Calculated properties

near-interface V_O–F defect in the m-HfO<sub>2</sub>(001)/a-SiO<sub>2</sub> stack, within non-crystalline SiO<sub>2</sub>, 6.2 Å from interface no. 1 by HSE06 (remark: one site in one model; this method missed its lab check) => defect level (+1/-1) measured from the valence band edge of monoclinic HfO<sub>2</sub> 4.44 eV